Ti3NbMo2Ga5Ge7 (space group C2) / OFR2 / mass density: 7.68 g/cm^3 / DOS at E$_F$: 0.38 per eV per atom
Ni17CuSn4Se4 (space group P4mm) / r²SCAN (remark: the magnetic order is undecided) / magnetization M: 0.04 μB per atom